Computed values

Within BSE on r2SCAN, ordered Cs0.75Li0.25F in R-3c is found to have a X-ray linear dichroism (XLD) at the lithium K edge of 16.20 Mb and a redshift of the first lithium K-edge peak from the conduction band onset by the Bethe-Salpeter equation of 2.5 eV.

ordered Rb0.75Li0.25Br in P4/nmm was studied in BSE on r2SCAN, where its X-ray linear dichroism (XLD) at the lithium K edge equals 11.30 Mb and its redshift of the first lithium K-edge peak from the conduction band onset by the Bethe-Salpeter equation equals 0.4 eV.